Task: estimate the r2SCAN result for C15 CaPd2 in Fd-3m (at 4 GPa) (remark: without LO-TO splitting).
Answer: highest Γ-point phonon frequency 271 cm⁻¹

Task: estimate the r2SCAN result for Zr10AlIn6Sn in No. 162.
Answer: density 7.259 g/cm^3, avg. NN distance r_NN 2.907 Å, lattice constant a 8.809 Å, length of lattice vector c 5.947 Å and mean distance between the indium site and the 13 closest atoms 3.262 Å

Q: What does SevenNet-l3i5 (machine-learned potential) give for GeSb2Te4 (GST124) in No. 166 (uniaxial strain ∥ [1-100]: -1%)?
A: The volume is 30.6 A^3/atom.

Task: estimate the SevenNet-l3i5 (machine-learned potential) result for ZrHf3N4 in R-3m.
Answer: volume 11.8 A^3/atom

Task: estimate the HSE06 result for a two-dimensional structure of SnPtS4 (under an in-plane biaxial strain of +2%).
Answer: ionization potential 6.93 eV

Task: estimate the r2SCAN result for InPt in No. 221.
Answer: volume 17.8 A^3/atom

Q: What does PBE give for LiTaO3 (lithium tantalate) in No. 15?
A: The formation enthalpy is -2.68 eV/atom.
As measured, LiTaO3 (hexagonal, R3c) has a formation enthalpy of -1419.2 kJ/mol (298 K).

Task: estimate the PET-OMAD-S (machine-learned potential) result for LiMgH2 in No. 123 (at p = 10 GPa).
Answer: elastic stiffness constant C44 8.86 GPa, Poisson's ratio ν_H in the Hill approximation 0.364, polycrystalline longitudinal elastic wave velocity v_l 8.122 km/s, S-wave velocity of the polycrystalline material 3.760 km/s and θ_D^el 596.1 K

Q: What does PBEsol give for ScInN2 in No. 123 (uniaxial strain ∥ [100]: -1.5%)?
A: The length of lattice vector c is 4.632 Å, the density is 6.582 g/cm^3, the avg. NN distance r_NN is 2.262 Å, the shortest center-to-vertex distance in the N coordination polyhedron is 2.262 Å, the longest N bond length in the first coordination shell is 2.316 Å and the average lateral strain is 0.357 %.

Task: estimate the PBEsol result for InGa4Al3Sb8 in R3m (+2.4% biaxial strain in the (10-10) plane, other dimensions held) (remark: doubtful: the gap is so narrow that the bands may be crossed or inverted).
Answer: theoretical min. direct gap 0.064 eV

Task: estimate the rev-vdW-DF2 result for alpha-lead monoxide ((001) biaxial strain, ε = -0.5%).
Answer: lattice constant a 4.012 Å, length of lattice vector c 5.080 Å, density 9.063 g/cm^3, avg. NN distance r_NN 2.337 Å, shortest center-to-vertex distance in the O coordination polyhedron 2.337 Å and longest O bond length in the first coordination shell 2.337 Å
Experiment gives unstrained PbO (PbO type, P4/nmm) a = 3.97, c = 5 Å. Experiment gives unstrained PbO (litharge, tetragonal, P4/nmm) a density of 9.14 g/cm³ (specific gravity).

Q: What does PET-OMat-S (machine-learned potential) give for Ti2Nb4C3 in No. 164 (remark: without LO-TO splitting)?
A: The highest Γ-point phonon frequency is 614 cm⁻¹.